MgCd2ZnSe4 [P-42m, #111]
functional: r2SCAN
Debye temperature from elastic wave velocities: 217.3 K

WNi3 [P6_3/mmc, #194], under biaxial strain of +2.4% in the (11-20) plane
functional: MEAM (force field)
mean atomic volume: 12 Å³/atom

ZrSnS3Se [Cm, #8]
functional: rev-vdW-DF2
mean density of states in a window of roughly ±0.4 eV centred on EF: 0.190 states/eV per atom

C10H12N2 [Cc, #9], 1.5 GPa
functional: r2SCAN+D3(BJ)
longest H–X distance (X = first-shell neighbor): 1.096 angstrom
volumetric change: -6.866 %

MgAg2F8 [I422, #97], fixed MgCu2F8 cell
functional: HSE06
calculated lowest direct bandgap: 3.160 eV
optical transition energy (median): 6.479 eV

InGe2 [I4/mmm, #139]
functional: MACE-MPA-0 (machine-learned potential)
remark: doubtful: it relaxed to a cell whose proportions differ from the given one's by over 8%
mean atomic volume: 22 Å³/atom

Pt2Cu7 [Immm]
functional: r2SCAN
remark: without LO-TO splitting
top zone-centre optical mode: 237 cm^-1

Zr2SiC [P6_3/mmc, #194], under biaxial strain of +1% in the (0001) plane
functional: r2SCAN-L
mean density of states in a window of roughly ±0.2 eV centred on EF: 0.409 states/eV per atom